Calculated properties

cobalt distannide (I4/mcm, tetragonal), antimony substitutional on tin, 1 in 16 by SevenNet-l3i5 (machine-learned potential) → substitution energy E_sub 0.24 eV